Computed values

## fcc Cu Σ5(210)[001] STGB (Ge on a host site at the boundary), GB doped with 1 Ge per 0.14 nm², tension along z (GB normal) at 0 K, εxx = εyy = 0, 30-site bicrystal, min. width 3.6 Å, inter-GB distance 12 Å, εzz referred to the undoped bicrystal length, σzz > 0 for tension
DFT (r2SCAN) results
remark: not fully relaxed
normal stress at 21% elongation: 6.2 GPa